Calculated properties

RbGaTe2 (rubidium gallium telluride) (Ama2, orthorhombic) by GGA-PBEsol => lowest zone-centre optic mode frequency (negative when imaginary) 21.90 1/cm
AuTaF6 (P42/mcm) by HSE06 => computed E_g (direct) 3.724 eV
In4AlAsSb4 (R3m, rhombohedral), -0.5% biaxial strain in the (0001) plane by GGA-PBEsol => strain energy per atom 0.494 meV per atom, mean in-plane stress σ_∥ (positive = tensile) -0.489 GPa
intermetallic CrAg2 (I4/mmm, tetragonal) by PBEsol+SOC => density of states within about 0.4 eV of the Fermi energy 0.509 states/eV per atom, maximum local spin moment 3.532 Bohr magnetons, magnitude of the largest atomic orbital magnetic moment 0.029 Bohr magnetons
HfTa3SiC2 (Cmcm, orthorhombic) by r²SCAN => density of states within about 0.4 eV of the Fermi energy 0.350 states/eV per atom
Cd5SeTe4 (I-4) by r²SCAN+D3(BJ) => hole conductivity effective mass (directional harmonic mean) 0.211 m0
ScPd6Ge2 (scandium palladium germanide) (P-62m, hexagonal) by HSE06 => density of states within about 0.2 eV of the Fermi energy 0.176 states/eV per atom
V5RhSi2 (vanadium rhodium silicide) (P-4m2, tetragonal) by PET-OMat-S (machine-learned potential) => volume 13.1 Å³ per atom
Sc2InS (R-3m) by GGA-PBEsol => volume 20.2 Å³ per atom
HfSi4C4Sn (Cm), +1.5% biaxial strain in the (001) plane by GGA-PBEsol => volume 13.9 Å³ per atom
Na2PtC6N6 (P-31m, trigonal), +0.5% biaxial strain in the (0001) plane by HSE06 => computed E_g (direct) 7.285 eV, strain energy per atom -0.006 meV per atom, mean in-plane stress σ_∥ (positive = tensile) 0.107 GPa
Na2AuGaF6 (C2/m), +0.5% biaxial strain in the (100) plane by HSE06 => computed E_g (direct) 4.728 eV, strain energy per atom -0.033 meV per atom, mean in-plane stress σ_∥ (positive = tensile) 0.242 GPa
Li4UO5 (lithium uranium oxide) (I4/m, tetragonal) by r²SCAN (remark: doubtful) => hole conductivity effective mass (directional harmonic mean) 4.212 m0
BaCuBiS3 (barium copper bismuth sulfide) (P21/m, monoclinic), +1.5% uniaxial strain along [010], other dimensions held by r²SCAN => electron band mass 0.41 m0
CoPtPd2Si5 (P3m1), +1.5% uniaxial strain along [0001] by HSE06 => density of states within about 0.2 eV of the Fermi energy 0.262 states/eV per atom, strain energy per atom 0.442 meV per atom, stress along the uniaxial loading direction (positive for tension) 1.392 GPa
ZrTi2SnS8 (zirconium titanium tin sulfide) (P3m1, trigonal) by r²SCAN+rVV10 => electron band mass 1.08 m0